DFT results

PBE0-D3(BJ)/SMD//B3LYP-D4 predicts that the aqueous cleavage of the Si-O bond of SiF3-OSi(OH)3 (a cluster model of SiO2) by acid hydrolysis with H3O⁺ (2 further explicit waters, etchant at 1 mol/L, associative path) (remark: this method missed its lab check; probably too high, as the hydronium must stay beside the bond) has an overall free-energy barrier ΔG‡ (25 °C, largest climb from the reactants or any earlier minimum) of 78.8 kJ mol⁻¹ and a log10 of the reaction rate per bond in 1/s from the Eyring equation at 25 °C with 1 M etchant of -1.0.